Computed values

* monoclinic HfO<sub>2</sub> [#14], sulfur–yttrium defect pair (S<sub>O</sub>–Y<sub>Hf</sub>), charge -1, on the O site with 3 Hf at 2.04 to 2.14 Å, atom: S with 4 Hf at 2.38 to 3.17 Å, 8 O at 2.66 to 2.99 Å and 1 Y at 2.67 Å, part of the defect: PBEsol ΔSCF on r²SCAN geometries (remark: such values missed their lab check, which had only other elements) core-level S 2p binding-energy shift (relative to S on O's site at charge 0) -0.31 eV
* hexagonal GaN, manganese–nitrogen defect pair (Mn<sub>Ga</sub>–N<sub>i</sub>), charge +1, spin 2, about Cs symmetry, nucleus: Mn with 5 N at 1.83 to 2.03 Å, part of the defect and with the most spin: PBEsol on HSE06 geometries (remark: not checked against measurements; a state with opposed spins is lower; not HSE06's ground state) quadrupole coupling eQVzz/h of ⁵⁵Mn 37.1 MHz
* amorphous 1:3:6 indium-gallium-zinc oxide, Zn atom (bonded to 4 O; 2.90 Å from the defect) at an O vacancy with one H 2.5 Å away (charge -1; as H on metal; the missing O was bonded to 1 Ga and 2 Zn; the metals nearest to the vacant site are Zn at 1.3 Å, Ga at 1.7 Å, Ga at 2.8 Å, Zn at 2.9 Å and Zn at 3.4 Å): LAK on r²SCAN geometries (remark: such values missed their lab check; a learned potential made the glass; metals trap two of the electrons, and in HSE06 such forms are almost never as stable as charge +1) quadrupole coupling C_Q of ⁶⁷Zn -20.4 MHz
* a rearranged form of fluorinated α-Al2O3(1-102), with terminal F and bridging F, after adsorbing 6.6 HF per nm², 1.22 nm² cell: r²SCAN+rVV10 (remark: a rebuilt layer, which a real surface needn't reach) mean Bader charge (added H bonded to 1 O) 0.65 e, mean H-O bond length (added H bonded to 1 O) 0.980 Å
* 4H-SiC, chlorine–silicon defect pair (Cl<sub>C</sub>–Si<sub>C</sub>), 4H polytype, charge +2, spin 1/2, on the hexagonal site of C and the quasi-cubic site of C, about Cs symmetry, nucleus: C with 4 Si at 1.87 to 1.89 Å, 4.38 Å from the atom with the most spin: DD-PBE0 on HSE06 geometries isotropic ¹³C hyperfine coupling a 23.9 MHz, axial ¹³C hyperfine coupling b (A∥ = a + 2b) 1.58 MHz, net spin on the atom (in its Voronoi cell) 0.017 electrons
* a-SiO<sub>2</sub> terminated by OH at an areal density of 4.1 nm⁻², band of the symmetric C-H stretch of CH3 bonded to C (mixed with the antisymmetric C-H stretch of CH2 bonded to C and N; the higher in wavenumber of 2 such; one mode per cell) at the reacting site before the step (O)2Hf(NEtMe)2* + H2O → (O)2Hf(NEtMe)(OH)* + HNEtMe (earlier: Hf(NEtMe)4 binds at O-H and loses NEtMe as HNEtMe, then the grafted group loses NEtMe as HNEtMe to another O-H), 1.5 nm² cell: PBEsol (remark: not checked against measurements; one small patch, and a learned potential made the glass; rough, from few k-points) infrared intensity (per cell, summed over both in-plane directions) 8.7 km/mol
* monoclinic Ga<sub>2</sub>O<sub>3</sub>, lithium–lithium defect pair (Li<sub>Ga</sub>–Li<sub>Ga</sub>), charge -1, spin 1/2, on the Ga site with 4 O at a mean 1.84 Å and the Ga site with 4 O at a mean 1.84 Å, about C2 symmetry, nucleus: Ga with 4 O at 1.83 to 1.86 Å, 1.84 Å from the atom with the most spin, mean of 2 alike: DD-PBE0 on HSE06 geometries quadrupole coupling eQVzz/h of ⁶⁹Ga -15.1 MHz, net spin on the atom (in its Voronoi cell) -0.004 electrons
* missing oxygen atom near the interface of o-HfO<sub>2</sub>(100) on a-Al<sub>2</sub>O<sub>3</sub>, 4.2 Å into the amorphous Al2O3 from interface 1, at a site bonded to 3 Al: HISS (remark: one site in one model; a metastable level in HSE06; the same calculation in HSE06 missed its lab check) transition level above valence band of orthorhombic HfO2 (+1/0) 4.30 eV
* reaction IrO(Cp)* → Ir(Cp)* + O* on Ir(100): harmonic transition-state theory on RPBE//rev-vdW-DF2 log10 of the backward rate constant in s⁻¹ (300 °C, per site at unit coverages) -1.7
* intermediate of the gas-phase ligand exchange TiCpCl3 + Al(CH3)3 → Ti(CH3)Cl3 + Al(CH3)2Cp, singlet, with both the old and the new bonds: ωB97M-V//ωB97X-D3(BJ) (remark: not checked against measurements) enthalpy at 298 K relative to the separated reactants 118.8 kJ/mol
* monoclinic ZrO<sub>2</sub> [#14], lanthanum–titanium defect pair (La<sub>Zr</sub>–Ti<sub>Zr</sub>), charge -2, spin 1/2, about C1 symmetry, nucleus: Zr with 7 O at 2.05 to 2.32 Å, 3.55 Å from the atom with the most spin: PBEsol on HSE06 geometries net spin on the atom (in its Voronoi cell) 0.013 electrons
* Mo(110)(2×1)-O at half-monolayer coverage, threefold-hollow sites, one impact of a neutral 25 eV Xe atom, incident along the normal, aimed at a point 0.1 Å from the highest Mo atom, on a line that passes 1.77 Å from O 1.1 Å above the top and 1.78 Å from O 1.1 Å above the top, slab at 0 K, at the moment of the greatest force on the projectile: r²SCAN (remark: not checked against measurements; one trajectory, not a mean) potential energy (relative to the slab at rest and the projectile far away) 13.00 eV
* Ru(dmpd)2 adsorbed on Ru(0001) precovered with 1.3 dmpd per nm², 1.59 nm² cell, dmpd: 2,4-dimethylpentadienyl: r²SCAN+rVV10//rev-vdW-DF2 (remark: the same calculation in rev-vdW-DF2 missed its lab check on clean surfaces) adsorption energy (negative if bound) -1.36 eV, change in adsorption energy from the clean surface (positive if weaker) 0.59 eV
* V_N near the interface of coherently strained Al<sub>0.5</sub>Ga<sub>0.5</sub>N on GaN(0001), 6.0 Å into the Al0.5Ga0.5N from interface 1, the Ga face, (0001), of GaN against Al0.5Ga0.5N, at a site bonded to 2 Al + 2 Ga: HSE06 (remark: one site in one model; this method missed its lab check) effective correlation energy U (charge +2) -0.19 eV, effective correlation energy U (charge +1) 2.77 eV, effective correlation energy U (charge 0) 0.28 eV
* H adsorbed on clean Rh(100), coverage 27.9 nm⁻², reaction H(g) → H(surface), 1.15 nm² cell: RPBE//r²SCAN+rVV10 (remark: r2SCAN+rVV10 missed its lab check; r2SCAN+rVV10's magnetism here may be an artefact) mean reaction energy (from zero up to this coverage) -2.48 eV
* amorphous In-Ga-Zn oxide (In:Ga:Zn = 2:3:1), In atom (neighbours O at 2.09, 2.12, 2.12, 2.18 and 2.47 Å; nearest metal Ga at 3.00 Å; 5.31 Å from the defect) at an O vacancy holding one H (charge 0; as H on metal; the missing O was bonded to 1 In and 2 Ga; nearest metals Ga at 1.7 Å, In at 2.2 Å, Ga at 2.4 Å, Ga at 3.4 Å and Ga at 3.8 Å): HSE06 on r²SCAN geometries (remark: not checked against measurements; a learned potential made the glass; this method's Ga and In couplings were 30 to 70% too small in two measured radicals; the isotropic part lacks core polarization; this form is never the stable one in HSE06) isotropic ¹¹⁵In hyperfine coupling 863 MHz, principal ¹¹⁵In hyperfine value (smallest in size) 821 MHz, principal ¹¹⁵In hyperfine value (middle in size) 824 MHz, principal ¹¹⁵In hyperfine value (largest in size) 943 MHz
* clean (2×2)-reconstructed GaAs(111)A surface, reaction Si2H6(g) → SiH3* + SiH3* (dissociative adsorption; SiH3 goes to the Ga atom and SiH3 to the As atom) at two bonded surface atoms (bare Ga and bare As), 1.66 nm² cell: HSE06-D3(BJ)//r²SCAN+rVV10 (remark: r2SCAN+rVV10 missed its lab check on barriers) activation barrier (from the adsorbed state) 1.58 eV, transition-state energy (relative to the separated reactants) 0.99 eV, reverse barrier 1.56 eV, overall barrier (largest rise from any state to a later one) 1.58 eV
* clean AlAs(110) slab, reaction NH3(g) → NH2* + H* (dissociative adsorption; NH2 goes to the Al atom and H to the As atom) at two bonded surface atoms (bare Al and bare As), 1.36 nm² cell: rev-vdW-DF2//r²SCAN+rVV10 (remark: not checked against measurements) adsorption energy before reaction (negative if bound) -1.61 eV, reaction energy (from the separated reactants to the product) -0.31 eV
* gas-phase dissociative electron attachment e⁻ + SeCl(OtBu) → Se(OtBu) + Cl⁻: B2GP-PLYP-D3(BJ)//ωB97X-D3(BJ) (remark: not checked against measurements) thermochemical threshold energy at 0 K -0.95 eV
* In vacancy near the HfO<sub>2</sub>/InAs(001) interface with In termination, 1.0 Å into the InAs from interface 2, the lower cation-terminated (001) face of InAs against HfO2, at a site bonded to 2 As + 2 O: HSE06 (remark: one site in one model; a metastable level; the defect moves or rebonds away from this site; this method missed its lab check) transition level above valence band of InAs (+2/+1) 0.02 eV, transition level below conduction band of InAs (+2/+1) 0.23 eV, transition level above valence band of amorphous HfO2 (+2/+1) 2.17 eV, transition level below conduction band of amorphous HfO2 (+2/+1) 3.39 eV
* elementary step Si<sub>2</sub>H<sub>6</sub>(ads) + Cl(ads) → SiH<sub>3</sub>SiH<sub>2</sub>(ads) + HCl(ads) on Si-terminated TaSi<sub>2</sub>(10-12) at a precoverage of 9.2 Cl nm⁻², 1.53 nm² cell: rev-vdW-DF2 (remark: this method missed its lab check on clean surfaces' barriers; the surface itself rearranges; the layer rearranges into a lower form than its reference; it may split as it lands; the layer rearranges into a higher form than its reference, and a lower one may exist; an adsorbed state may be short-lived; the layer has a lower arrangement that the search missed; the barrier may be too high, as the path starts above the reactants' lowest state; may include a further rebuilding of the surface; the layer is metastable) activation barrier from the separately adsorbed reactants 2.83 eV
* SiO<sub>2</sub>/Si(001) (model 2), Si dangling bond (backed by three Si, a centre of the Pb family) near the interface, 1.2 Å into the Si from interface 2, total charge 0, reaction: Si-H + NH3 → Si-NH2 + H2: HISS (remark: one path at one site in one model; the bonds that change differ from those named; the products have a lower arrangement; not checked against measurements) energy of the final state relative to the neutral passivated site alone and NH3 in the gas 1.60 eV
* a free-standing (100) film of 6 cation layers cut from antipolar orthorhombic (Pbca) Hf0.5Zr0.5O2, indexed on a 10.0 × 5.2 × 5.1 Å cell, Hf and Zr in alternate planes, with 1 HCl taken up on each face per 27 Å² cell: r²SCAN on r²SCAN+rVV10 geometries (remark: not checked against measurements; sensitive to the arrangement of H) magnitude of the difference between its faces' vacuum levels 0.00 eV
* sinoite (Si<sub>2</sub>N<sub>2</sub>O), aluminum–fluorine defect pair (Al<sub>Si</sub>–F<sub>O</sub>), in its lowest form at each charge: r²SCAN (remark: not checked against measurements) relaxation volume (charge 0) 6.6 Å³, slope of the formation energy with tensile biaxial strain in the (001) plane (charge 0) -72 meV/%, slope of the formation energy with tensile strain under uniaxial stress along [100] (charge 0) 0 meV/%